[r2SCAN+rVV10] In₆TeS₅, freestanding sheet, uniaxial strain of -0.75% parallel to the shortest primitive vector (remark: doubtful): electron affinity = 4.18 eV
[HSEsol] germanium monoselenide, freestanding sheet: electron affinity = 3.27 eV
[DFT-PBEsol] SnPtSe₄, freestanding sheet: electron affinity = 4.72 eV
[RPBE] HfPtS₄, freestanding sheet, biaxial in-plane strain ε = +1%: electron affinity = 5.21 eV
[DFT (LDA)] WSeTe, freestanding sheet, biaxial in-plane strain ε = -0.5% (remark: doubtful): electron affinity = 4.12 eV
[SCAN] cadmium(II) iodide, freestanding sheet: electron affinity = 3.69 eV
[DFT-HSE06] chromium(III) bromide, freestanding sheet: electron affinity = 4.58 eV
[LAK] molybdenum disulphide, freestanding sheet, biaxial in-plane strain ε = +2%: electron affinity = 4.86 eV
[RPBE] ordered Cd₀.₇₅Zn₀.₂₅I₂, freestanding sheet: electron affinity = 3.57 eV
[DFT-r2SCAN] SnNBr, freestanding sheet: electron affinity = 4.87 eV
[DFT-PBE] boron nitride, freestanding sheet, biaxial in-plane strain ε = -1%: electron affinity = 1.17 eV
[LAK] ordered Hg₀.₅Zn₀.₅I₂, freestanding sheet: electron affinity = 4.76 eV
[DFT (LDA)] tin diiodide, freestanding sheet: electron affinity = 4.34 eV
[DFT-r2SCAN] platinum diselenide, freestanding sheet, biaxial in-plane strain ε = -2%: electron affinity = 4.37 eV
[r2SCAN+D3(BJ)] indium monosulfide, freestanding sheet: electron affinity = 4.29 eV
[DFT (LDA)] GeBiSbS₄, freestanding sheet (remark: doubtful): electron affinity = 6.38 eV
[LAK] yttrium(III) iodide, freestanding sheet, at the lattice parameters of BiI₃: electron affinity = 3.25 eV
[DFT (LDA)] MoTe2, sheet, -1% biaxial strain in its plane: electron affinity = 3.81 eV
[DFT-r2SCAN] InI3, sheet: electron affinity = 4.46 eV
[DFT-PBE] InGe₂SbS₅, freestanding sheet, biaxial in-plane strain ε = +3.6% (remark: doubtful): electron affinity = 5.15 eV
[DFT-PBEsol] SbBiSeTe2, sheet (remark: doubtful): electron affinity = 4.46 eV
[DFT-PBE] NbMo₂ReS₈, freestanding sheet: electron affinity = 4.47 eV
[DFT-PBEsol] bismuth(III) telluride, freestanding sheet, biaxial in-plane strain ε = -1%: electron affinity = 4.30 eV
[HSE06@PBE] Ga3TeS2, sheet, +3% uniaxial strain in its plane, at right angles to a shortest lattice vector: electron affinity = 3.88 eV
[DFT-PBE] BiSb₅Se₃Te₆, freestanding sheet, uniaxial strain of +1.5% parallel to the shortest primitive vector: electron affinity = 4.42 eV
[DFT (LDA)] ZrSnS₄, freestanding sheet, biaxial in-plane strain ε = +0.5%: electron affinity = 6.50 eV
[DFT-PBEsol] MoO3, sheet: electron affinity = 6.82 eV
[DFT-PBEsol] zinc(II) oxide, freestanding sheet, biaxial in-plane strain ε = +1.5%: electron affinity = 3.70 eV
[MS2] Bi₂ScSbTe₆, freestanding sheet (remark: doubtful): electron affinity = 4.59 eV
[DFT-PBE] BiInSe3, sheet, -1.6% biaxial strain in its plane (remark: doubtful): electron affinity = 4.89 eV
[HSE06@PBE] GeBi2Te4, sheet, +1.6% uniaxial strain in its plane, at right angles to a shortest lattice vector, other dimensions held: electron affinity = 4.20 eV
[DFT-PBEsol] HfSTe, sheet, +1.5% biaxial strain in its plane (remark: doubtful): electron affinity = 5.34 eV